Q: What does r2SCAN+rVV10 give for the reaction Hf(OtBu)4 → C16H35HfO4* + H* (by C-H scission; Hf(OtBu)4 = tetrakis(tert-butoxo)hafnium) at a full inhibitor layer of 3-hexyne (bound by hexyne → C6H9* + ½ H2; 3.2 per nm²) on clean Ru(0001) surface (1.57 nm² of surface per supercell) (remark: not checked against measurements; the inhibitors move aside, over an unknown barrier)?
A: The reaction energy to the adsorbed products, relative to the separated reactants is 0.49 eV.

Q: What does optB88-vdW//rev-vdW-DF2 give for cyclo[CCH2CH2CHCHCH2CH2CH]* + O* → cyclo[CCH2CH2CHCHCHCH2CH]* + OH* on Rh(211) (remark: not checked against measurements)?
A: The reaction energy relative to isolated adsorbed species, without coadsorbate interactions is -0.43 eV.

Task: estimate the rev-vdW-DF2//r2SCAN+rVV10 result for the reaction O-H* + MoF6 → O-MoF5* + HF on methylated a-SiO2 slab modeling SiOCH, bearing 2.8 Si-CH3 groups and 1.4 OH groups per nm² (1.45 nm² of surface per supercell) (remark: not checked against measurements; one patch of a glass that a learned potential made; the slab may have a lower form).
Answer: reaction energy to the adsorbed products, relative to the separated reactants -0.42 eV, ΔE_rxn (separated reactants → separated products) -0.16 eV and reaction energy for desorption of the gaseous product 0.26 eV

Q: What does optB88-vdW//r2SCAN+rVV10 give for the reaction MoO2(acac)2 → C10H13MoO6* + H* (by C-H scission; MoO2(acac)2 = bis(acetylacetonato)dioxomolybdenum) at a full inhibitor layer of aniline (bound by aniline → C6H6N* + ½ H2; 2.6 per nm²) on clean Mo(110) surface (1.54 nm² of surface per supercell) (remark: not checked against measurements; a product has no bond to the surface, and might desorb)?
A: The reaction energy to the adsorbed products, relative to the separated reactants is -1.12 eV.